First-principles data

[PBEsol] Sr2CN2O in #166: elastic tensor component C13 = 54.32 GPa, elastic tensor component C33 = 161.8 GPa, elastic tensor component C44 = 9.07 GPa, Poisson's ratio (Hill) = 0.379, polycrystalline P-wave velocity = 5.131 km s⁻¹, aggregate shear-wave velocity VS = 2.267 km s⁻¹
[PBEsol] YSeF in P-6m2: elastic tensor component C13 = 44.46 GPa, elastic tensor component C33 = 165.5 GPa, elastic tensor component C44 = 48.18 GPa, Poisson's ratio (Hill) = 0.283, polycrystalline P-wave velocity = 5.373 km s⁻¹, aggregate shear-wave velocity VS = 2.956 km s⁻¹
[PBEsol] KMgTeI in P3m1: elastic tensor component C13 = 13.93 GPa, elastic tensor component C33 = 38.23 GPa, elastic tensor component C44 = 6.35 GPa, Poisson's ratio (Hill) = 0.328, polycrystalline P-wave velocity = 3.039 km s⁻¹, aggregate shear-wave velocity VS = 1.537 km s⁻¹
[PBEsol] VMgCl6 in #148: elastic tensor component C13 = 20.07 GPa, elastic tensor component C33 = 68.50 GPa, elastic tensor component C44 = 25.59 GPa, largest local spin magnetic moment μ_spin = 1.018 μ_B, Poisson's ratio (Hill) = 0.207, polycrystalline P-wave velocity = 4.543 km s⁻¹
[PBEsol] AuPd2Ba in #166: elastic tensor component C13 = 13.94 GPa, elastic tensor component C33 = 89.42 GPa, elastic tensor component C44 = 6.40 GPa, Drude ħω_p (rms average over x, y and z) = 5.137 eV, in-plane Drude plasma frequency = 6.021 eV, Drude ħω_p (c-axis component) = 2.581 eV
[PBEsol] Ba2CaB2O6 in R-3m: elastic tensor component C13 = 56.20 GPa, elastic tensor component C33 = 83.52 GPa, elastic tensor component C44 = 17.29 GPa, Poisson's ratio (Hill) = 0.382, polycrystalline P-wave velocity = 4.944 km s⁻¹, aggregate shear-wave velocity VS = 2.160 km s⁻¹
[PBEsol] CaLaSe2 in R-3m: elastic tensor component C13 = 48.77 GPa, elastic tensor component C33 = 91.07 GPa, elastic tensor component C44 = 52.02 GPa, Drude ħω_p (rms average over x, y and z) = 3.909 eV, in-plane Drude plasma frequency = 4.068 eV, Drude ħω_p (c-axis component) = 3.572 eV
[HSE06] ZnSiSe3 in R-3: elastic tensor component C13 = 3.36 GPa, elastic tensor component C33 = 9.26 GPa, elastic tensor component C44 = 2.00 GPa, Poisson's ratio (Hill) = 0.273
[PBEsol] BaInAs in P3m1: elastic tensor component C13 = 27.87 GPa, elastic tensor component C33 = 42.54 GPa, elastic tensor component C44 = 29.45 GPa, Poisson's ratio (Hill) = 0.276, polycrystalline P-wave velocity = 3.292 km s⁻¹, aggregate shear-wave velocity VS = 1.832 km s⁻¹
[r2SCAN] Pd2Cu in #139: elastic tensor component C13 = 159.4 GPa, elastic tensor component C33 = 206.0 GPa, elastic tensor component C44 = 88.17 GPa, Poisson's ratio (Hill) = 0.358, polycrystalline P-wave velocity = 4.788 km s⁻¹, aggregate shear-wave velocity VS = 2.251 km s⁻¹
[PBEsol] MgSc2Hf in P4/mmm: elastic tensor component C13 = 47.33 GPa, elastic tensor component C33 = 85.09 GPa, elastic tensor component C44 = 58.16 GPa, Poisson's ratio (Hill) = 0.254, polycrystalline P-wave velocity = 4.525 km s⁻¹, aggregate shear-wave velocity VS = 2.597 km s⁻¹
[PBEsol] ordered In0.2Ga0.8P0.6As0.4 in #160: elastic tensor component C13 = 36.92 GPa, elastic tensor component C33 = 152.4 GPa, elastic tensor component C44 = 37.85 GPa, Poisson's ratio (Hill) = 0.255, empirical Vickers hardness estimate = 6.532 GPa, polycrystalline P-wave velocity = 5.249 km s⁻¹
[PBEsol] GaAl4Sb5 in I-4m2: elastic tensor component C13 = 39.78 GPa, elastic tensor component C33 = 79.55 GPa, elastic tensor component C44 = 37.25 GPa, Poisson's ratio (Hill) = 0.267, empirical Vickers hardness estimate = 4.452 GPa, polycrystalline P-wave velocity = 4.542 km s⁻¹
[PBEsol] TiHfNiAu in P4mm: elastic tensor component C13 = 123.4 GPa, elastic tensor component C33 = 234.7 GPa, elastic tensor component C44 = 88.35 GPa, Drude ħω_p (rms average over x, y and z) = 3.934 eV, in-plane Drude plasma frequency = 4.184 eV, Drude ħω_p (c-axis component) = 3.378 eV
[PBEsol] WVCN in #156: elastic tensor component C13 = 150.1 GPa, elastic tensor component C33 = 907.2 GPa, elastic tensor component C44 = 272.2 GPa, Drude ħω_p (rms average over x, y and z) = 2.129 eV, in-plane Drude plasma frequency = 2.199 eV, Drude ħω_p (c-axis component) = 1.981 eV
[LDA] BeNaP in #187: elastic tensor component C13 = 6.67 GPa, elastic tensor component C33 = 80.97 GPa, elastic tensor component C44 = 14.30 GPa, Poisson's ratio (Hill) = 0.236, polycrystalline P-wave velocity = 7.108 km s⁻¹, aggregate shear-wave velocity VS = 4.178 km s⁻¹
[PBEsol] MgBa4Te5 in #166: elastic tensor component C13 = 27.00 GPa, elastic tensor component C33 = 51.71 GPa, elastic tensor component C44 = 25.21 GPa, Poisson's ratio (Hill) = 0.300, polycrystalline P-wave velocity = 3.256 km s⁻¹, aggregate shear-wave velocity VS = 1.742 km s⁻¹
[PBEsol] PdKCsH2 in #107: elastic tensor component C13 = 10.06 GPa, elastic tensor component C33 = 10.77 GPa, elastic tensor component C44 = 3.06 GPa, Poisson's ratio (Hill) = 0.316, polycrystalline P-wave velocity = 2.232 km s⁻¹, aggregate shear-wave velocity VS = 1.158 km s⁻¹
[optB88-vdW] IrCsTe2 in #194: elastic tensor component C13 = 28.39 GPa, elastic tensor component C33 = 60.21 GPa, elastic tensor component C44 = 22.36 GPa, Poisson's ratio (Hill) = 0.277, polycrystalline P-wave velocity = 3.270 km s⁻¹, aggregate shear-wave velocity VS = 1.817 km s⁻¹
[PBEsol] CaMgS2 in P4/mmm: elastic tensor component C13 = 29.88 GPa, elastic tensor component C33 = 144.2 GPa, elastic tensor component C44 = 38.77 GPa, Poisson's ratio (Hill) = 0.225, polycrystalline P-wave velocity = 6.965 km s⁻¹, aggregate shear-wave velocity VS = 4.148 km s⁻¹
[PBEsol] Al2Co3 in #166: elastic tensor component C13 = 63.78 GPa, elastic tensor component C33 = 291.9 GPa, elastic tensor component C44 = 33.40 GPa, largest local spin magnetic moment μ_spin = 0.920 μ_B, Poisson's ratio (Hill) = 0.360, polycrystalline P-wave velocity = 5.923 km s⁻¹
[PBEsol] Zn2MgS2Se in #156: elastic tensor component C13 = 41.67 GPa, elastic tensor component C33 = 117.4 GPa, elastic tensor component C44 = 18.59 GPa, Poisson's ratio (Hill) = 0.336, polycrystalline P-wave velocity = 5.057 km s⁻¹, aggregate shear-wave velocity VS = 2.513 km s⁻¹
[PBEsol] HfSrP2O8 in #164: elastic tensor component C13 = 30.65 GPa, elastic tensor component C33 = 94.18 GPa, elastic tensor component C44 = 48.84 GPa, Poisson's ratio (Hill) = 0.256, polycrystalline P-wave velocity = 5.460 km s⁻¹, aggregate shear-wave velocity VS = 3.128 km s⁻¹
[PBEsol] AgLi3Br2 in #139: elastic tensor component C13 = 12.52 GPa, elastic tensor component C33 = 45.75 GPa, elastic tensor component C44 = 10.91 GPa, Poisson's ratio (Hill) = 0.264, polycrystalline P-wave velocity = 3.371 km s⁻¹, aggregate shear-wave velocity VS = 1.910 km s⁻¹